Simulation summary

Crystal & Space group & Functional & Total magnetic moment per atom [μB per atom] \\
\hline
Cs$_2$GeP$_2$ & No. 72 & r2SCAN+rVV10 & 0.00 \\
InSn & No. 198 & r2SCAN meta-GGA & 0.00 \\
LiCuAl & P-62m & DFT (PBE) & 0.00 \\
K$_2$PdP$_2$ & No. 63 & r2SCAN+rVV10 & 0.13 \\
ThRhPd2 & P4/mmm & r2SCAN meta-GGA & 0.00 \\
CsGaI$_4$ & No. 23 & r2SCAN+rVV10 & 0.00 \\
ZnInGa$_3$ & No. 107 & r2SCAN meta-GGA & 0.00 \\
CaTl$_2$ & No. 194 & r2SCAN+rVV10 & 0.00 \\
YCoAl$_2$ & No. 63 & DFT (PBE) & 0.00 \\
NaLiWO$_4$ & No. 74 & r2SCAN meta-GGA & 0.00 \\
Ag2GaS2Cl & Cmc21 & r2SCAN+rVV10 & 0.00 \\
Li$_4$CdP$_2$ & No. 115 & r2SCAN+rVV10 & 0.00 \\